MgZn2S2Se (P3m1) by DFT (LDA) -> energy of formation -1.0 eV/atom
ordered In0.5Ga0.5P0.5As0.5 (R3m) by rSCAN (remark: doubtful: it includes the strain energy of another functional's geometry) -> energy of formation -0.4 eV/atom
HgCd5Se2Te4 (P3m1) by DFT-PBEsol -> energy of formation -0.4 eV/atom
palladous oxide (Fm-3m) by DFT-PBE (remark: doubtful: a missing or small moment may come from starting with too little spin, or none) -> energy of formation 0.1 eV/atom; vs measured: PdO (P42/mmc): formation enthalpy -121 kJ/mol (298 K, approximate, typical of more recent work)
Cu2CoGa (Fm-3m) by DFT-PBE (remark: doubtful: it includes the strain energy of another functional's geometry) -> energy of formation 0.1 eV/atom
LiGd3GeS7 (P6_3) by PBE+U -> energy of formation -1.9 eV/atom
GaYN2 (P4/mmm) by DFT-PBE -> energy of formation -0.6 eV/atom
CdMnTe2 (R3m) by SevenNet-l3i5 (machine-learned potential) (remark: not the ground state) -> energy of formation -0.3 eV/atom
hexagonal Rb3Bi (P63/mmc) by revPBE (remark: doubtful: it includes the strain energy of another functional's geometry) -> energy of formation -0.2 eV/atom
V3FeSi4 (R3) by DFT (LDA) (remark: doubtful: it includes the strain energy of another functional's geometry) -> energy of formation -0.5 eV/atom
FeCoPtNi (Pmmm) by DFT-PBEsol (remark: doubtful: it includes the strain energy of another functional's geometry) -> energy of formation -0.1 eV/atom
RuNiAl4 (R-3m) by DFT-PBEsol -> energy of formation -0.3 eV/atom
BeSiAs2 (P-6m2) by rev-vdW-DF2 -> energy of formation 0.4 eV/atom
Ti5C2N3 (R-3m) by MACE-MPA-0 (machine-learned potential) -> energy of formation -1.5 eV/atom
VHfTaC3 (P3m1) by DFT-PBEsol (remark: doubtful: it includes the strain energy of another functional's geometry) -> energy of formation -0.7 eV/atom
InGaNAs (P3m1) by DFT (LDA) -> energy of formation 0.1 eV/atom
CoAgAl2 (P4/mmm), ferromagnetic configuration by DFT-r2SCAN (remark: doubtful: it includes the strain energy of another functional's geometry) -> energy of formation -0.3 eV/atom
α-cristobalite silicon(IV) oxide (P4_12_12) by DFT-PBEsol -> energy of formation -2.9 eV/atom; vs measured: formation enthalpy -909.5 kJ/mol (α-cristobalite, 298 K)
Ni3AuSi6 (R-3m) by DFT-PBE -> energy of formation -0.3 eV/atom
NbTaTi6Si8 (Pmm2) by DFT-PBEsol -> energy of formation -0.6 eV/atom
BaSr2Ti3O9 (Cmmm) by BLYP (remark: doubtful: it includes the strain energy of another functional's geometry) -> energy of formation -3.4 eV/atom
SnPbGe2 (Pmm2) by DFT-r2SCAN (remark: doubtful: it includes the strain energy of another functional's geometry) -> energy of formation 0.4 eV/atom
PbIn2ZrO6 (R32) by DFT (LDA) (remark: doubtful: it includes the strain energy of another functional's geometry) -> energy of formation -2.2 eV/atom
ordered ReS1.5Te0.5 (P3m1) by DFT-r2SCAN (remark: doubtful: it includes the strain energy of another functional's geometry) -> energy of formation -0.2 eV/atom
In2AlN3 (Cmc2_1) by DFT-PBE (remark: doubtful: it includes the strain energy of another functional's geometry) -> energy of formation -0.5 eV/atom
TiMo3Se8 (Imm2) by rev-vdW-DF2 -> energy of formation -0.7 eV/atom
Cd3CoNiO6 (R-3c) by PBE+U -> energy of formation -1.2 eV/atom
HgBi2 (Fmmm) by r2SCAN+rVV10 (remark: doubtful: it includes the strain energy of another functional's geometry) -> energy of formation 0.1 eV/atom
tetradymite-type Sb2SeTe2 (R-3m) by DFT (LDA) -> energy of formation -0.2 eV/atom
RbAgCuBr4 (P4_2/mmc) by MACE-MPA-0 (machine-learned potential) -> energy of formation -0.8 eV/atom
Ru3Ni2 (P4/mmm) by vdW-DF-cx -> energy of formation 0.2 eV/atom
CrNiSe2 (P-3m1) by MACE-MPA-0 (machine-learned potential) -> energy of formation -0.3 eV/atom